DFT results

When the Σ13(510)[001] symmetric tilt GB in fcc Cu is calculated with PBEsol (remark: not checked against measurements), the W$_{sep}$ is 2.92 J/m2.

When the aqueous reaction SiHF(SiH3)2 + H2O2 → H2O + SiF(OH)(SiH3)2 (undissociated molecules at 1 mol/L in pure water, no explicit solvent) is calculated with LC-ωPBE-D3(BJ)/SMD//B3LYP-D4 (remark: checked against only a few measurements), the reaction free energy at 25 °C is -432.9 kJ/mol.

When interstitial Nb in diamond cubic Si (space group Fd-3m) (charge 0, spin 1/2, about C3v symmetry, nucleus: Si with 4 Si at 2.35 to 2.48 Å and 1 Nb at 2.74 Å, 2.74 Å from the atom with the most spin, mean of 3 alike) is calculated with DD-PBE0 on HSE06 geometries (remark: sensitive to the k-mesh; the isotropic part lacks core polarization), the ²⁹Si a$_{iso}$ is -5.46 MHz and the anisotropic HF interaction constant b for ²⁹Si (defined by A∥ = a + 2b) is -8.93 MHz.

When titanium on the zinc site with added hydrogen near the interface of a-HfO$_2$ on a-InGaZn$_4$O$_7$ (2.0 Å into the amorphous InGaZn4O7 from interface 1) is calculated with HSE06 (remark: one site in one model; shallow levels aren't counted), the stable charge q between the valence and conduction band edges of a-InGaZn$_4$O$_7$ is 3 e.

When an O atom (bonded to 2 Ga and 1 Zn; 3.48 Å from the defect) at interstitial H (charge -1; as a hydroxyl; nearest metals Ga at 2.4 Å, Zn at 2.5 Å, Zn at 2.5 Å, Ga at 2.8 Å and In at 3.0 Å) in amorphous phase of In-Ga-Zn-O with 1:4:1 cation stoichiometry is calculated with r2SCAN (remark: such values missed their lab check; a learned potential made the glass; it may ionize in a larger cell; metals trap two of the electrons, and in HSE06 such forms are almost never as stable as charge +1), the ¹⁷O C_Q is 5.04 MHz and the η$_Q$ is 0.71.

We ran r2SCAN+rVV10//rev-vdW-DF2 on HCOOH* + F* → HCOO* + HF* on Mo(110) (remark: the same calculation in rev-vdW-DF2 missed its lab check; the top lies below the separated reactants or products) and found that its activation barrier from reactants adsorbed at infinite separation is 0.43 eV.

When the reaction Mo(NMe2)4 → C8H23MoN4* + H* (by C-H scission; Mo(NMe2)4 = tetrakis(dimethylamido)molybdenum) at a full inhibitor layer of acetic acid (bound by AcOH → C2H3O2* + ½ H2; 7.4 per nm²) on clean tungsten (110) surface (1.48 nm² cell) is calculated with rev-vdW-DF2//r2SCAN+rVV10 (remark: not checked against measurements; from a constrained structure, not a true saddle; the inhibitors move aside, over an unknown barrier), the transition-state energy relative to the separated reactants is 4.47 eV, the activation barrier relative to the adsorbed state is 4.94 eV and the transition-state destabilization by the inhibitor (positive if raised), inhibited minus uninhibited surface at their respective best sites is 8.29 eV.

We ran PBE0-D3(BJ)/SMD//B3LYP-D4 on the conversion of HF and Si(OH)$_3$(CH$_2$OH) to CH$_3$OH and SiF(OH)$_3$ in an aqueous medium (undissociated molecules at 1 mol/L in pure water, no explicit solvent) (remark: checked against only a few measurements; the continuum hydrates HF too weakly) and found that its reaction free energy at 25 °C is -146.9 kJ/mol.

We ran r2SCAN on an In atom (bonded to 5 O; to 6 O without the defect; 2.64 Å from the defect) at an O vacancy holding two H (charge +2; as one H on metal and a hydroxyl; the missing O was bonded to 2 In and 2 Zn; nearest metals Zn at 1.9 Å, In at 2.2 Å, In at 2.2 Å, Zn at 2.6 Å and Zn at 3.5 Å) in amorphous phase of In-Ga-Zn-O with 2:1:1 cation stoichiometry (remark: not checked against measurements; a learned potential made the glass; without the cell's charged background, about 0.2 eV higher per unit of positive charge; with the core hole its sign may differ) and found that its ΔE$_B$(In 1s, initial state) with respect to the pristine-film In average is -0.01 eV and its ΔE$_B$(In 1s, initial state) with respect to the same site in the defect-free cell is 0.40 eV.

When an isolated Cu⁰–Hf⁰ atom pair (lowest electronic state found, relative to the separate atoms) is calculated with scalar-relativistic CCSD(T) (remark: not checked against measurements), the pair interaction energy at an interatomic distance of 0.35 Å is 7439.4 eV, the pair interaction energy at an interatomic distance of 0.8 Å is 401.5 eV and the pair interaction energy at an interatomic distance of 0.9 Å is 233.8 eV.

When Ga$_\text{Si}$ in alpha-quartz SiO$_2$ (charge 0, spin 1/2, about C1 symmetry, nucleus: Si with 4 O at 1.60 to 1.62 Å, 4.06 Å from the atom with the most spin) is calculated with HSE06 (remark: HSE06, which gave the structure, may spread the hole too far), the net spin within the atom's Voronoi cell is 0.000 electrons and the d contribution to the site's PAW-sphere spin magnetisation is 0.001 electrons.

We ran ωB97M-V/SMD//B3LYP-D4 with no outer waters on the aqueous [Sc(C$_5$H$_7$O$_2$)(H$_2$O)$_5$]²⁺ ion (capped trigonal prismatic, singlet, ligand bound by 2 carbonyl O; ligand, in any protonation state: acetylacetonate) and found that its E$_{HOMO}$ is -9.188 eV, its lowest unoccupied MO energy (orbital may be spatially diffuse) is 0.358 eV, its ΔG$_{solv}$ (implicit solvent) is -836.5 kJ/mol and its dipole moment about the center of mass is 15.50 D.

When a Cl atom (in Cl3Ti; bonded to Ti, and to 2 Ru of the surface) of the adsorbed product of the step TiCl4 → TiCl3* + Cl* on bare Ru(0001) (coverage 0.99 per nm²) is calculated with PBEsol ΔSCF on r2SCAN+rVV10 geometries (remark: not checked against measurements; the product may have lower forms), the ΔBE(Cl 2p3/2) vs. Cl bonded to Ti in TiCl$_4$(g) (adsorbate-free surface work function Φ added) is -1.69 eV.

We ran rev-vdW-DF2 on atomic H overlayer on the Al-Co co-terminated (110) face of CoAl (0.91 nm² cell) and found that its Φ at 17.6 adsorbates per nm² is 4.33 eV, its mean Bader partial charge summed over each adsorbate, at 17.6 adsorbates per square nanometer is -0.40 e, its Φ at 19.7 adsorbates per nm² is 4.24 eV, its mean Bader partial charge summed over each adsorbate, at 19.7 adsorbates per square nanometer is -0.39 e, its Φ at 21.9 adsorbates per nm² is 4.50 eV and its mean Bader partial charge summed over each adsorbate, at 21.9 adsorbates per square nanometer is -0.38 e.

We ran a collision-limit estimate on PBE0-D3(BJ) with Lindemann falloff on the gas-phase reaction MoOF → MoO + F (remark: not checked against measurements) and found that its log10(k$_{max}$ / s⁻¹) at 300 °C in 100 Pa N$_2$, with k$_{max}$ an upper bound on the rate constant is -41.9.

We ran ωB97M-V//r2SCAN+rVV10 on the reaction N-H* + SiH(NMe2)3 → N-SiH(NMe2)2* + HNMe2 (SiH(NMe2)3 = tris(dimethylamino)silane) on amorphous Si$_3$N$_4$ with surface densities of 4.3 NH$_2$ and 4.3 NH per nm² (1.16 nm² cell) (remark: not checked against measurements; its edge-sharing tetrahedra may be unusually reactive; one patch of a glass that a learned potential made; the slab has a lower form) and found that its ΔE, separated reactants → adsorbed products is -0.95 eV, its energy of the separated products relative to the separated reactants is -0.80 eV and its by-product desorption energy is 0.16 eV.

When the breaking of the Si-N bond by HF$_2$⁻(aq) in SiN_x modeled as the cluster SiF$_3$-NHSiH$_3$ (3 further explicit waters, etchant at 1 mol/L, associative path) is calculated with B3LYP-D4/C-PCM (remark: this method missed its lab check; ωB97M-V's Si-N barriers are far below those from measured etch rates), the free-energy increase ΔG at 25 °C between the two states identified by ωB97M-V as setting the barrier is 27.5 kJ/mol.

When a Pca2_1 HfO$_2$ (100) slab in vacuum (6 cation layers) (polar axis c, with 1 H2O taken up on each face per 25 Å² cell) is calculated with PBEsol on r2SCAN+rVV10 geometries (remark: not checked against measurements), the ΔE vs. bulk m-phase (P21/c) and free H$_2$O at 0 K is 158.7 meV per cation and the energy of the parent bulk crystal relative to the bulk monoclinic (P21/c) phase is 60.0 meV per cation.

We ran scalar-relativistic LDA on an isolated Ne⁰–Si⁰ atom pair (lowest electronic state found, classical scattering by the repulsive part of the potential, by centre-of-mass energy) (remark: not checked against measurements) and found that its transport cross-section σ$_{tr}$ at E = 100 eV is 2.18 Å², its transport cross-section σ$_{tr}$ at E = 300 eV is 1.26 Å², its transport cross-section σ$_{tr}$ at E = 1000 eV is 0.515 Å² and its transport cross-section σ$_{tr}$ at E = 3000 eV is 0.206 Å².

We ran r2SCAN on (Sc, Nb):ZrO$_2$, antipolar orthorhombic Pbca, Sc/(all cations) = 12.5%, Nb/(all cations) = 12.5% (stress-free, one quasi-random Zr24Sc4Nb4O64 cell) (remark: not checked against measurements) and found that its ΔE relative to the polar Pca2_1 phase is -8.2 meV per formula unit.

When S$_\text{O}$ in InGaZnO$_4$ (space group P2/m) (Ga and Zn ordered in rows, charge +1, spin 1/2, on the O site with 2 Ga and 2 Zn at a mean 2.03 Å, about Cs symmetry, nucleus: In with 6 O at 2.12 to 2.26 Å, 3.38 Å from the atom with the most spin) is calculated with PBEsol on HSE06 geometries (remark: this charge is never the stable one), the ¹¹⁵In nuclear quadrupole coupling constant is 162 MHz and the net spin within the atom's Voronoi cell is -0.001 electrons.

When the Si$_\text{C}$–Cl$_\text{C}$ complex in 4H-SiC (4H polytype, charge +1, Cs symmetry) is calculated with r2SCAN (remark: the structure may be metastable in r2SCAN), the mean separation of the defect's silicon atom from 4 neighbouring silicon atoms is 2.141 Å and the total spin magnetic moment is 0 μB.

When ZnO (space group P6_3mc) doped with 5.9×10²⁰ cm⁻³ of In replacing 1.39% of the Zn atoms (periodic array of neutral dopants, at the undoped r2SCAN lattice, no spin-orbit coupling) is calculated with TASK on r2SCAN geometries (remark: not checked against measurements), the E$_F$ − E$_C$ (undoped host with the same number of electrons in jellium) is 0.793 eV.

When the gas-phase reaction Co(CO)2(NO)(PMe3) → Co(CO)2(NO) + PMe3 is calculated with a collision-limit estimate on ωB97M-V//PBE0-D3(BJ) (remark: not checked against measurements; the functionals disagree widely; spin-contaminated), the upper limit of log10 k∞ (k∞ in s⁻¹) at 200 °C is 2.5, the upper limit of log10 k∞ (k∞ in s⁻¹) at 300 °C is 5.4 and the upper limit of log10 k∞ (k∞ in s⁻¹) at 400 °C is 7.5.

When antiferroelectric orthorhombic (Pbca) HfO$_2$ doped with nitrogen at 9.38% of the anion sites and compensated by vacancies at 4.69% of the oxygen sites (stress-free, Hf32O55N6 cell) is calculated with HSE06 on r2SCAN+rVV10 geometries (remark: not checked against measurements), the calculated band gap (counting any defect levels) is 4.87 eV.

We ran r2SCAN-D4//ωB97X-D3(BJ) on the gas-phase dissociation BCl2(dmp) → BCl(dmp) + Cl (dmp: 3-dimethylaminopropyl) (remark: not checked against measurements) and found that its BDE(0 K) is 4.88 eV.

We ran PBE0-D3(BJ)//ωB97X-D3(BJ) on the gas-phase dissociative electron attachment e⁻ + V(NMe2)2 → V(NMe2)⁻ + NMe2 (remark: not checked against measurements) and found that its thermodynamic threshold (T = 0 K) is 2.63 eV.

When a Cl atom (bonded to Al of the surface; accepting 4 H bonds from N) of reacted SiCl4 (split into Cl3H2NSi (with NH2 from the slab, with no bond to the surface) and Cl (on Al)) on NH$_2$-terminated AlN(0001) with NH$_3$ replacing NH$_2$ on one in four of the top Al atoms (coverage 1.00 per nm²) is calculated with r2SCAN ΔSCF on r2SCAN+rVV10 geometries (remark: its lab check passed, but had no case like this; the slab has an unscreened polarization field; the slab's own field lowers the top's lines by roughly 0.55 eV against the substrate's; other products may be lower), the Cl 2p3/2 XPS peak position on a binding-energy scale zeroed at the adsorbate-free surface's vacuum level and calibrated with one measured line is 202.95 eV.

When wurtzite AlN with Mg on 12.5% of the cation sites and Hf on 12.5% of the cation sites, with the dopants filling adjacent basal planes in turn (stress-free, Al36Mg6Hf6N48 cell) is calculated with LDA (remark: not checked against measurements), the unit-cell dimension a is 3.157 Å and the lattice parameter c is 5.089 Å.

We ran rev-vdW-DF2 on the MoO$_2$(NH)Cl adsorbate on the mixed molybdenum/nitrogen termination of beta-Mo$_2$N(001) (remark: this method missed its lab check; the program warned about an electronic state) and found that its energy of formation from Mo(s), HCl(g), NH$_3$(g), H$_2$O(g) and H$_2$(g) is -4.57 eV.

When the gas-phase abstraction Ru(EtCp)2 + CH3 → Ru(cyclo[C(CHCH3)CHCHCHCH])(EtCp) + CH4 is calculated with ωB97M-V//ωB97X-D3(BJ) (remark: this method missed its lab check on activation energies), the activation enthalpy at 298 K relative to the separated reactants on the doublet surface is 40.7 kJ/mol.

We ran detailed balance with unit sticking on r2SCAN+rVV10//rev-vdW-DF2 on SiBr$_3$Cl on the Si-terminated (111) surface of C54-phase TiSi$_2$ (remark: the same calculation in rev-vdW-DF2 missed its lab check on binding energies) and found that its log10 k$_{des}$(200 °C) in s⁻¹ is 12.5, its log10 k$_{des}$(300 °C) in s⁻¹ is 13.2 and its log10 k$_{des}$(400 °C) in s⁻¹ is 13.7.